Calculated properties

Crystal, Symmetry, System, Method, Remark, Result
Cs4ZnSnBi2Te2, #12, -, hybrid DFT (HSE06), -, total magnetic moment per atom 0.00 Bohr magnetons per atom
Li3MgCu2Si2, P-4m2, -, DFT (r2SCAN), -, "plasma energy (minimum over polarisation directions) 5.26 eV; E_p,mid/E_p,max of the three principal plasma energies 1; planar-surface α_s 46 %; T_vis (daylight, 10 nm thick film) 52 %; −ε_1/ε_2 at 633 nm 0.00; 633 nm reflectivity 23 %"
InSbS, Pnma, -, HSE06+D3, "relaxed again to a volume 8% smaller than its try's, with a line 87% as strong at 191 cm⁻¹", wavenumber of the most intense infrared band calculated with HSE06 266 cm⁻¹
Cu2S, #194, (10-12) slab, r2SCAN+rVV10, perhaps lowered by a distortion, surface energy 0.46 J m-2
TiAl5, #182, (10-11) slab, DFT (r2SCAN), -, surface energy 1.31 J m-2
ScGeTe, P-3m1, -, DFT (r2SCAN), -, total magnetic moment per atom 0.00 Bohr magnetons per atom
Mg2CrTa2O8, #2, -, r2SCAN+U, -, shear modulus G 62 GPa; Young modulus 160 GPa
Zn2AlSbS2, #36, carriers: electrons, "a model fitted to full electron-phonon transport (PBEsol, on bands fitted to HSE06's)", -, optimal orientation-averaged n-type S²σ from a model fitted to full e-ph matrix elements 6.7 μW/(cm K²)
MoAlGe, #43, "gap: HSE06, wavelength: 365, period: 100, width: 30, height: 150", "r2SCAN, with independent particles", -, index of refraction of the film at 365 nm 3.94; film extinction coefficient at 365 nm 2.04
SrMg2Mo3O12, R-3c, (11-26) surface, DFT (r2SCAN), -, surface energy 0.51 J m-2
AlSb, #223, (111) slab, r2SCAN+rVV10, -, surface energy 0.39 J m-2
Pd2TiO6, #11, -, DFT (r2SCAN), -, signed distance to the hull of all other phases (positive above) 34 meV atom⁻¹
NaLiGa2, Cmcm, no spin, r2SCAN+rVV10, -, ΔE_f -0.15 eV/atom
Ba4In2O7, #63, -, r2SCAN+rVV10, -, mass per unit volume 6.10 g/cc; signed distance to the hull of all other phases (positive above) 89 meV atom⁻¹; cohesive energy of the solid 5.07 eV/atom
YInS2, R-3m, -, hybrid DFT (HSE06), -, "electron Fermi-surface complexity factor calculated with the HSE06 hybrid functional 3.4; smallest principal electron effective mass (HSE06) 0.65 mₑ; m_e* (HSE06, heaviest direction) 1.07 mₑ; HSE06 minimum direct CB1–CB2 splitting near the CBM 0.21 eV; assured electron complexity factor (HSE06) 3.4; assured HSE06 electron DOS effective mass 2.00 mₑ"
ScW2N4, #164, spin-unpolarized, DFT (r2SCAN), -, cell volume per atom 11.3 Å3/atom
HfZr2Pd3Pt6, #123, spin-orbit: if heavy, "the Boltzmann equation for a metal (r2SCAN, scaled by Ziman's formula, with PBEsol's spin-orbit correction)", -, "r2SCAN Ziman electron-phonon resistivity at 77 K, SOC-corrected where applicable 2.63 μΩ cm"
Ga5P3Se3, #25, -, r2SCAN+rVV10, -, shear modulus G 38 GPa; Young modulus 94 GPa
CuSiTe2, #156, -, DFT (r2SCAN), -, theoretical energy band gap 0.00 eV
Cu4Te5Se, #59, -, DFT (r2SCAN), -, "electrical resistivity due to phonon scattering at room temperature in the direction of highest conductivity, calculated with r²SCAN 55.67 μΩ cm"
hexagonal Be3N2, -, carriers: electrons, "PBEsol, with the gap widened to HSE06's", -, high-frequency dielectric constant with the band gap corrected to the HSE06 value 4.4; static relative permittivity ε_r with the bandgap opened to match HSE06 18.2
Mg13GeO12, #166, start: r²SCAN, G0W0 from r2SCAN, -, G0W0 hole lifetime at 2 eV 31.7 fs; G0W0 hole inelastic mean free path at 2 eV 34.4 nm; electron IMFP at 5 eV (G0W0) 6.0 nm
Fe5Ge6Te6, #164, "double counting: fixed, bands: r2scan, kelvin: 600", "r2SCAN+DMFT at 600 K with a fixed double counting, paramagnetic, with an assumed rate for phonons", -, electrical resistivity at 600 K from dynamical mean-field theory 302 μΩ cm; paramagnetic DMFT Seebeck coefficient at 600 K 17 μV/K
ScNb3O6, #155, -, DFT (r2SCAN), -, cell volume per atom 12.0 Å3/atom